compound  space group  functional  ħω_p (intraband, unscreened) [eV]  lowest unscreened intraband plasma energy over electric-field directions [eV]  energy of the lowest-lying plasmon [eV]  opaque-surface solar absorptance α$_{sol}$ [%]  fraction of daylight transmitted by a 10-nm-thick film [%]  energy width ΔE of the hyperbolic window [eV]
Sc$_3$SiSe$_2$  Immm  r2SCAN  3.93  3.65  17.81  59  38  0.00
Y$_6$Ge$_2$AsS$_3$  C2/m  r2SCAN  3.31  3.21  16.41  63  46  0.00